DFT results

According to r2SCAN+rVV10, tricarbonyl(2,3-dimethylbutadiene)ruthenium adsorbed on OH/H-terminated Si(100)-(2×1) (one of each per dimer, all OH on the same side of the dimer row) (in-plane cell area 1.18 nm²) has a closest O···H contact, O of the molecule to H of the surface of 2.00 angstrom.
According to r2SCAN+rVV10, bis(1-dimethylamino-2-propoxo)nickel adsorbed on methyl-functionalized amorphous SiO2 (model of SiOCH) with 2.8 Si-CH3/nm² and 1.4 OH/nm² (in-plane cell area 1.45 nm²) (remark: one patch of a glass that a learned potential made; the slab may have a lower form) has a closest O···H contact, O of the molecule to H of the surface of 1.43 angstrom and a net Bader charge of the adsorbed molecule of 0.09 e.
According to r2SCAN+rVV10, H2O adsorbed on a full inhibitor layer of butylphosphonic acid (bound by BuPO3H2 + OH* → PC4H10O3* + H2O; 1.4 per nm²) on amorphous WO3 with 4.1 OH per nm² (a model of tungsten's native oxide) (1.46 nm² cell) (remark: one patch of a glass that a learned potential made) has a closest O···H contact, O of the molecule to H of the surface of 1.51 angstrom, a closest H···O contact, H of the molecule to O of the surface of 1.85 angstrom and a net Bader charge of the adsorbed molecule of 0.04 e.